{"formula": "rhombohedral zinc gallium aluminum oxide Zn2Ga3AlO8", "sg": "R-3m, No. 166", "xc": "r²SCAN", "density [g/cm³]": 5.79, "energy above competing phases [meV/atom]": 6, "cohesive energy [eV/atom]": 4.90}
{"formula": "monoclinic In(SeO4)(OH)", "sg": "P2_1/c, No. 14", "xc": "HSE06+D3", "volume [Å³/atom]": 12.6}
{"formula": "Cs3RbPtTe", "sg": "Pmn21", "xc": "HSE06", "computed band gap [eV]": 2.65}
{"formula": "triclinic AgBi8Sc7(BO3)16", "sg": "P1, No. 1", "xc": "r²SCANh", "energy of formation [eV/atom]": -2.50}
{"formula": "(11-8)-oriented monoclinic silver mercury cadmium telluride AgHgCdTe3 surface", "sg": "C2/m, No. 12", "xc": "r²SCAN+rVV10", "work function [eV]": 5.21}
{"formula": "Hf4Ni2O", "sg": "Fd-3m", "xc": "r²SCAN", "energy of formation [eV/atom]": -1.10}
{"formula": "monoclinic Pd3Cu19Ag2Au12 intermetallic", "sg": "C2/m, No. 12", "xc": "r²SCAN", "bulk modulus [GPa]": 156}
{"formula": "(100)-oriented tetragonal chromium niobium sulfide CrNb4S4 surface", "sg": "I4/m, No. 87", "xc": "r²SCAN", "surface energy [J/m2]": 0.83}
{"formula": "hexagonal Sc2Fe3Al intermetallic", "sg": "P6_3/mmc, No. 194", "case": "(10-12)-oriented surface", "xc": "r²SCAN", "work function [eV]": 3.37}
{"formula": "orthorhombic barium bismuth telluride Ba9Bi2Te6", "sg": "Cmcm, No. 63", "xc": "r²SCAN+rVV10", "density [g/cm³]": 5.21, "energy above competing phases [meV/atom]": 65, "cohesive energy [eV/atom]": 4.14}
{"formula": "rhombohedral KAl11O18H2", "sg": "R-3m, No. 166", "xc": "a learned potential, on a structure that the potential relaxed and DFT didn't", "volume by a learned potential, on a structure that it relaxed and DFT didn't [Å³ per atom]": 9.74, "formation energy by a learned potential, on a structure that it relaxed and DFT didn't [eV per atom]": -3.196, "energy above rivals by a learned potential, on a structure that it relaxed and DFT didn't [meV per atom]": 19}
{"formula": "tetragonal AgBSe2", "sg": "I-42d, No. 122", "xc": "r²SCAN+rVV10", "net moment [μB/atom]": 0.00}
{"formula": "trigonal zinc indium nitride Zn7In5N8", "sg": "P3m1, No. 156", "xc": "r²SCANh", "net moment [μB/atom]": 0.00}
{"formula": "monoclinic Sr8B7O2N11S4", "sg": "C2, No. 5", "xc": "r²SCAN+rVV10", "largest atomic moment [μB]": 0.28, "magnetisation [T]": 0.00, "lead of parallel spins over the best other order [meV per magnetic atom]": -67}
{"formula": "triclinic (As4S5)(S8)3", "sg": "P1, No. 1", "xc": "r²SCAN+rVV10", "shear modulus [GPa]": 3, "Young's modulus [GPa]": 9}
{"formula": "orthorhombic nickel osmium oxide Ni7OsO8", "sg": "Fmm2, No. 42", "xc": "r²SCAN+U", "computed band gap [eV]": 0.00}
{"formula": "monoclinic Sr4Nd4Ga3AlO16", "sg": "C2, No. 5", "xc": "r²SCAN", "remark": "4f levels left out", "computed least direct gap [eV]": 4.07}
{"formula": "(0001)-oriented hexagonal Zr5Sb3O surface", "sg": "P6_3/mcm, No. 193", "xc": "r²SCAN", "surface energy [J/m2]": 1.17}
{"formula": "(0001)-oriented hexagonal potassium niobium telluride KNbTe2 surface", "sg": "P6_3/mmc, No. 194", "xc": "r²SCAN", "remark": "may be polar", "surface energy [J/m2]": 0.77}
{"formula": "tetragonal sodium thallium indium selenide NaTl4In5Se10", "sg": "I4/m, No. 87", "xc": "HSE06", "computed band gap [eV]": 1.51}
{"formula": "(001)-oriented orthorhombic silver bismuth sulfide Ag47BiS24 surface", "sg": "Amm2, No. 38", "xc": "r²SCAN", "surface energy [J/m2]": 0.26}
{"formula": "BaTh2(CN2)2N2", "sg": "R-3m", "xc": "HSE06", "computed band gap [eV]": 2.98}
{"formula": "(001)-oriented tetragonal Ba4Hf3O9F2 surface", "sg": "P4/nmm, No. 129", "case": "against: CdTe", "xc": "r²SCAN+rVV10", "semilocal ionisation energy [eV]": 3.67, "semilocal electron affinity [eV]": -0.14}
{"formula": "trigonal terbium yttrium fluoride TbYF6", "sg": "P321, No. 150", "xc": "r²SCAN", "shear modulus [GPa]": 60, "Young's modulus [GPa]": 157}
{"formula": "cubic potassium molybdenum oxide K2MoO4", "sg": "Fd-3m, No. 227", "case": "Va_O^0", "xc": "r²SCAN", "change of the net moment by a vacancy [μB]": 0.00}
{"formula": "Al7Sb3Te7", "sg": "R3", "xc": "r²SCAN+rVV10", "volume [Å³/atom]": 32.7}
{"formula": "rhombohedral SrMn4(PO4)6", "sg": "R-3, No. 148", "xc": "r²SCAN+U", "volume [Å³/atom]": 11.8}
{"formula": "trigonal PtGe2Te2I2Br2", "sg": "P-3m1, No. 164", "xc": "rev-vdW-DF2", "volume [Å³/atom]": 30.5}
{"formula": "monoclinic silver beryllium gallium telluride AgBeGaTe3", "sg": "Cc, No. 9", "case": "Va_Ag", "xc": "the study of a defect (r²SCAN+rVV10, against HSE06's band edges)", "defect's formation energy in mid-gap, under the growth that favours it [eV]": -0.36}
{"formula": "cubic Ca3NTe", "sg": "Pm-3m, No. 221", "xc": "r²SCAN", "volume [Å³/atom]": 22.7}
{"formula": "(21-31)-oriented hexagonal HgXe35 surface", "sg": "P-6m2, No. 187", "xc": "r²SCAN+rVV10", "surface energy [J/m2]": 0.07}
{"formula": "orthorhombic CaBi2O(BO3)2", "sg": "Pnma, No. 62", "xc": "r²SCAN+rVV10", "energy of formation [eV/atom]": -2.31}